amorphous InGaZnO4 (cooled at 270 K/ps), Ga atom (bonded to 4 O; 2.37 Å from the defect) at interstitial H (charge -1; as a hydroxyl; nearest metals Ga at 2.4 Å, In at 2.6 Å, In at 2.6 Å, Zn at 3.0 Å and Ga at 3.2 Å) by DFT-r2SCAN (remark: such values missed their lab check; a learned potential made the glass; it may ionize in a larger cell; metals trap two of the electrons, and in HSE06 such forms are almost never as stable as charge +1; includes a lasting rearrangement of the glass) => ⁷¹Ga quadrupolar coupling constant C_Q 18.1 MHz, asymmetry parameter η of the electric field gradient tensor 0.82